DFT results

N_O point defect close to the interface of amorphous HfO₂ on amorphous InGa₃Zn₂O₈, d = 0.6 Å from interface 1 into a-InGa₃Zn₂O₈, first shell 1 Ga / 1 Hf / 1 Zn by r2SCAN (remark: one site in one model; the glass itself may hold the carrier; includes a wider rearrangement of the stack; not converged with the cell's size; the same calculation in HSE06 missed its lab check) → (+3/+2) charge transition level above the VBM of amorphous InGa₃Zn₂O₈ 1.37 eV